Simulation summary

formula  case  theory  remark  result
otherwise H-saturated Si(110) surface  band of the bend of SiH bonded to three Si (4 modes per cell) at the reacting site before the step SiH2Cl2(g) → SiH2Cl* + Cl* (at two bonded surface atoms (bare Ge and bare Ge)), 1.3 nm² cell  rev-vdW-DF2  not checked against measurements  IR intensity per cell from the dynamic dipole normal to the surface 1.7 km/mol
aqueous cleavage of the In-O bond of [In(OH)3-OSi(OH)3]⁻ (a cluster model of a silicate of In) by water  3 further explicit waters, in pure water, hydrolysis  ωB97M-V/SMD//B3LYP-D4  this method missed its lab check; includes the metal's uptake of water; the metal may hold too few waters; forms with a further bridge, which can be much lower, were left out  ΔG_RC relative to isolated reactants (T = 25 °C) -1.5 kJ mol⁻¹; Gibbs free energy of activation for In–O bond cleavage at 25 °C relative to the separated reactants 21.9 kJ mol⁻¹; G(product complex) − G(separated reactants) at 25 °C 10.0 kJ mol⁻¹
a-InGaZnO4  In atom (bonded to 5 O; to 6 O without the defect; 2.56 Å from the defect) at an O vacancy holding two H (charge 0; as two H on metals; the missing O was bonded to 3 In and 1 Ga; nearest metals Ga at 1.7 Å, In at 2.1 Å, In at 2.3 Å, In at 2.6 Å and Zn at 3.4 Å)  HSE06 on r2SCAN geometries  such values missed their lab check, which had only other elements; a learned potential made the glass  ¹¹⁵In NMR quadrupolar coupling parameter C_Q 155 MHz
amorphous indium gallium zinc oxide with an atomic ratio of In:Ga:Zn = 1:2:1  Zn atom (bonded to 4 O at 1.91 to 1.99 Å), defect-free, quenched sample 4  HSE06 on r2SCAN geometries  such values missed their lab check; a learned potential made the glass  QCC C_Q for Zn-67 17.9 MHz
adlayer of atomic Si on Si/Ti-terminated C54-TiSi2(131) (axes a < b < c)  1.11 nm² cell  rev-vdW-DF2  -  work function Φ at 0.9 nm⁻² 4.67 eV; q_Bader per adsorbate (average, 0.9 nm⁻²) -0.23 e; work function Φ at 2.7 nm⁻² 5.06 eV; q_Bader per adsorbate (average, 2.7 nm⁻²) -0.15 e; work function Φ at 8.1 nm⁻² 5.21 eV; q_Bader per adsorbate (average, 8.1 nm⁻²) -0.11 e
gaseous VO(OMe)2  name: dimethoxooxovanadium  ωB97M-V without VV10//ωB97X-D3(BJ)  not checked against measurements  mean static electronic polarizability volume α′ 10.9 Å³
reaction Ir(acac)(CO)2* → Ir(CO)2* + acac* on Al/Ir-terminated IrAl(110)  acac: acetylacetonate  optB88-vdW//rev-vdW-DF2  the same calculation in rev-vdW-DF2 missed its lab check; DFT didn't follow the whole path  forward barrier E_a,fwd, referenced to the adsorbed reactant 0.90 eV; E_TS − E(gas-phase reactant) -1.78 eV
gaseous SiH3Et  name: ethylsilane  ωB97M-V//ωB97X-D3(BJ)  -  C 2p weight in the hole orbital created by vertical ionization 52 %; H 1s weight in the hole orbital created by vertical ionization 25 %; Si 3p weight in the hole orbital created by vertical ionization 20 %; rms radius of the hole orbital for vertical ionization 1.7 Å
monoclinic hafnium(IV) oxide  (H_i + Sc_Hf) complex, net spin 1 μB at charge -1 and 0 μB at charge -2  HSE  one charge is never the lowest (negative U); the pair isn't bound at some charges; one vibration describes it poorly; from an extrapolated curve; such barriers missed their lab check, and real ones can be far lower  classical barrier for electron capture at charge state -1 (configuration-coordinate diagram) 0.24 eV; Marcus barrier for electron capture in charge state -1 0.00 eV
Mo(CO)* → Mo* + CO* on the Mo(111) surface  -  rev-vdW-DF2  -  breaking Mo-C bond distance at the TS 2.43 Å; transition-state imaginary-mode wavenumber with immobile slab atoms, sign dropped 87 cm^-1; Q_ads^TS (Bader, net) -1.01 e; ZPE correction to E_a,fwd -0.01 eV
amorphous indium gallium zinc oxide with an atomic ratio of In:Ga:Zn = 2:2:1  O atom (bonded to 2 In and 1 Ga; to 3 In and 1 Ga without the defect; 3.65 Å from the defect) at interstitial H (charge -1; as a hydroxyl; nearest metals Ga at 2.4 Å, In at 2.6 Å, In at 2.6 Å, In at 2.6 Å and In at 2.9 Å)  LAK on r2SCAN geometries  such values missed their lab check; a learned potential made the glass; it may ionize in a larger cell; metals trap two of the electrons, and in HSE06 such forms are almost never as stable as charge +1  oxygen-17 quadrupolar coupling C_Q 3.31 MHz
Cu-terminated θ-CuAl2(001) with a flat, clean surface  primitive surface cell  r²SCAN  -  first interlayer spacing relaxation (negative if contracted) -7.7 %
combined attack of HF and H3O⁺ on a Ga(OH)2(H2O)-NHGa(OH)2(H2O) cluster representing GaN with Ga–N bond rupture in aqueous medium  3 further explicit waters, etchant at 1 mol/L, its parts already together, a path on which the metal first binds the new group  LC-ωPBE-D3(BJ)/SMD//B3LYP-D4  this method missed its lab check; the change with temperature is unreliable; the metal has fewer neighbors than in many solids, so may react far more easily than its film; the metal may hold too few waters; ωB97M-V's barriers on metals are below measured ones; forms with a further bridge, which can be much lower, were left out  per-bond log10 TST rate (rate in s⁻¹) for 1 M preassociated etchant at T = 80 °C 1.6
gaseous HfF2  name: hafnium difluoride  ωB97X-D3(BJ)  -  r(Hf-F) (center to ligand) 1.890 Å; fluorine–hafnium–fluorine angle 129 deg
amorphous Si3N4 with 4.3 NH2 and 4.3 NH per nm²  reaction [C4H10O3Si]H* + Hf(NMe2)4 → [C4H10O3Si]Hf(NMe2)3* + HNMe2 (Hf(NMe2)4 = tetrakis(dimethylamido)hafnium) at a full inhibitor layer of butyltrihydroxysilane (bound by Si(nBu)(OH)3 + NH2* → SiC4H11O3* + NH3; 3.4 per nm²), 1.16 nm² cell  rev-vdW-DF2//r2SCAN+rVV10  not checked against measurements; its edge-sharing tetrahedra may be unusually reactive; one patch of a glass that a learned potential made; the slab has a lower form  apparent activation energy relative to the separated reactants 0.04 eV; energy barrier with respect to the adsorbed state 0.70 eV; E(adsorbed products) − E(separated reactants) -0.82 eV; ΔE, separated reactants → separated products -0.74 eV
bare W(110) surface  reaction Hf(MeCp)2Me(OMe) → Hf(MeCp)2(OMe)* + Me* (Hf(MeCp)2Me(OMe) = methoxo(methyl)bis(methylcyclopentadienyl)hafnium) at a full inhibitor layer of butylphosphonic acid (bound by BuPO3H2 → PC4H10O3* + ½ H2; 5.4 per nm²), less one molecule per cell,, 1.48 nm² cell, gas at 10 Pa  transition-state theory on rev-vdW-DF2//r2SCAN+rVV10  not checked against measurements; from a constrained structure, not a true saddle; the inhibitors move aside, over an unknown barrier; the reference layer relaxed to a lower form; with estimated vibrations  base-10 logarithm of the unimolecular rate constant from the adsorbed state in s⁻¹ at 250 °C -53.7